First-principles data

Calculations on the recoil ejection of SiF3 from the surface of initially bare Si(100), with buckled dimers (p(2×2)), then modified (added HF: 6.8 per nm²) (kick along the outward normal to the group SiF3 as a whole, which has 1 Si-Si bond to the surface and whose Si lies 1.17 Å below the highest atom, 1.18 nm² cell at 0 K) with r²SCAN molecular dynamics (remark: this method missed its lab check on differences between elements' cohesive energies; the threshold for a recoil of one of its atoms alone could be quite different) yield an energy threshold for recoil-induced ejection (E_thr) of 4.66 eV and a recoil threshold energy normalised by the frozen-atom removal energy of 1.50.
With rev-vdW-DF2, we obtain for the reaction Ru(dmbd)(CO)3* + O* → Ru(CH3C(CH)C(CH2)CH3)(CO)3* + OH* on Ru(10-11) (dmbd: 2,3-dimethylbutadiene) (remark: this method puts whole depositions too far uphill) a ΔE_rxn (species adsorbed separately) of 0.06 eV.
With rev-vdW-DF2//r²SCAN+rVV10, we obtain for the reaction Mo(CO)6 → MoC6O6(NH2)* (in which the surface's Si-N bond parts, with what it took from the surface in brackets) at a full inhibitor layer of trichloro(propyl)silane (bound by Si(nPr)Cl3 + H* → SiC3H7Cl2* + HCl; 2.6 per nm²) on a-Si3N4 surface bearing 4.3 NH2 groups and 4.3 NH groups per nm² (cell footprint 1.16 nm²) (remark: not checked against measurements; its edge-sharing tetrahedra may be unusually reactive; one patch of a glass that a learned potential made; the slab has a lower form) a ΔEr for forming the adsorbed products from the non-interacting reactants of 1.53 eV.
Calculations on the gas-phase ion-pair formation e⁻ + WF5(NHtBu) → WF4(NHtBu)⁺ + F⁻ + e⁻ with ωB97M-V//ωB97X-D3(BJ) (remark: not checked against measurements) yield a thermodynamic threshold energy at 0 K of 8.88 eV.
With r²SCAN on r²SCAN+rVV10 geometries, we obtain for an Y_Zr–V_O pair at the 180° domain wall lying in the (010) plane of the polar o-phase (Pca2₁) of ZrO2 (X2^- mode keeps its sign across the DW, polar layers unshifted, q = +1, pair at (0, 0, 0) and (0.25, -0.25, -0.25) in the nonpolar reference cell, O_3c site, 1 pair/54 Å² of DW) (remark: not checked against measurements; uncorrected for its images' field, which can attract the wall; the defect changes its form as the wall passes) an absolute difference in defect energy between the two domains of 0.044 eV.
With B2GP-PLYP-D3(BJ)//ωB97X-D3(BJ), we obtain for the gas-phase dissociative electron attachment e⁻ + n-C5H12 → nBu + CH3⁻ (parent molecule: pentane) (remark: not checked against measurements) a thermodynamic threshold energy at 0 K of 3.72 eV.
With r²SCAN+rVV10, we obtain for a freestanding HfO2 membrane with (110) faces and 2 cation layers, derived from the tetragonal P42/nmc polymorph (indexing cell: 3.6 × 3.6 × 5.2 Å, in-plane lattice: relaxed, reference area: as cut, surfaces: bare, symmetry: fixed) (remark: not checked against measurements; the film left that phase as it relaxed, and what it became depends on the search) a mean Bader charge of the cations in cation layer 1, counted inward from the surface and averaged over the two faces of 2.59 e.
Calculations on B20 RhSi with PBEsol (remark: not checked against measurements) yield a combined area of the spin-up and spin-down Fermi surfaces of 4.08 Å⁻², a mean Fermi velocity vF of 3.18 ×10⁵ m/s and a DOS at EF of 0.132 states/(eV atom).